First-principles data

1. BiInS2 (bismuth indium sulfide) in R-3m, #166: DFT-r2SCAN shear modulus μ 22 GPa, Young's modulus of elasticity 55 GPa
2. Li4Pd3Cu2 in P-1: DFT-r2SCAN shear modulus μ 29 GPa, Young's modulus of elasticity 77 GPa
3. TlCrP2O7 in P21/c: r2SCAN+U shear modulus μ 48 GPa, Young's modulus of elasticity 116 GPa
4. K2TlGdI6 (potassium thallium gadolinium iodide) in P2_1/c, #14: r2SCAN+rVV10 shear modulus μ 5 GPa, Young's modulus of elasticity 14 GPa
5. MoNi8 in I4/mmm: DFT-PBEsol shear modulus μ 100 GPa, Young's modulus of elasticity 265 GPa